Computed values

r2SCAN run on amorphous indium-gallium oxide (1:5 In:Ga), Ga atom (bonded to 4 O; 2.56 Å from the defect) at interstitial H (charge +1; as a hydroxyl; nearest metals Ga at 2.3 Å, Ga at 2.5 Å, In at 2.5 Å, Ga at 2.6 Å and Ga at 3.0 Å) (remark: such values missed their lab check; a learned potential made the glass) finished: ⁷¹Ga quadrupole coupling constant (C_Q) = -18.4 MHz, ηQ = 0.56